one Cl atom replacing one O atom in a-InGaZnO₄ at a reduced density of 5.24 g/cm³, at an O site originally bonded to Ga at 1.82 Å, In at 2.15 Å, In at 2.19 Å, Fermi level at the conduction band minimum, against ½Cl2 and ½O2; HISS (remark: a learned potential made the glass; not checked against measurements; one site in one model); energy of formation for charge state +1: 1.82 eV